DFT results

Crystal	System	Theory	Remark	Result
a-SiO2 with 4.1 surface OH sites per nm²	etch step (*O)2Si(OH)2 + H2O(g) + NH3(g) → (*O)Si(OH)3 + *OH + NH3(g) (H2O breaking the Si-O back bond, with NH3 as the proton's relay; once the site has reacted with 1 H2O), four-coordinate Si site, Si-O = 1.61/1.63/1.63/1.63 Å in the initial state, 1.63 Å bond dissociates, 1.45 nm² periodic cell	RPBE//r²SCAN+rVV10	not checked against measurements; one patch of a glass that a learned potential made; one site of one small amorphous model; the surface is metastable, as it has a lower form	co-adsorption energy of the two reactant molecules (negative if bound) -0.64 eV; energy of reaction for infinitely separated reactants and products -0.05 eV; reaction energy ΔE at the most favourable site found (isolated reactants to isolated products) 0.06 eV; reaction energy from separated reactants to adsorbed products -0.03 eV; desorption energy of the gas-phase product -0.02 eV
Si(111) with one H bonded to every outermost Si atom	etch step (*Si)SiH(OH)2 + HF(g) + H2O(g) → *SiH + H2O(g) + SiHF(OH)2(g) (HF breaking the last Si-Si back bond, with H2O as the proton's relay), 1.15 nm² surface cell	ωB97M-V//r²SCAN+rVV10	not checked against measurements	co-adsorption energy of both molecules before reaction (negative if bound) -0.97 eV; reaction energy at infinite separation of both reactants and products -1.40 eV; reaction energy from the separated reactants to the adsorbed products, before desorption -1.92 eV; total desorption energy of both gaseous products 0.52 eV
β-phase Si3N4(0001) with surface group densities of 6.0 nm⁻² (NH2) and 6.0 nm⁻² (NH)	reaction N-Hf(NEtMe)3* + NH3 + NH3 → N-Hf(NH2)(NEtMe)2* + HNEtMe + NH3 (co-reactant's ligand exchange; following N-H* + Hf(NEtMe)4 → N-Hf(NEtMe)3* + HNEtMe; the grafted Hf is bonded to one NH and one NH2 of the surface), 1.50 nm² surface cell	rev-vdW-DF2//r²SCAN+rVV10	not checked against measurements	co-adsorption energy of both molecules before reaction, negative if bound -0.82 eV; E_rxn (separated products vs. separated reactants) 0.22 eV; reaction energy ΔE, separated reactants → separated products, at the most favorable site found -0.13 eV; reaction energy from separated reactants to adsorbed products, before desorption -0.39 eV; total desorption energy of the two gaseous products 0.61 eV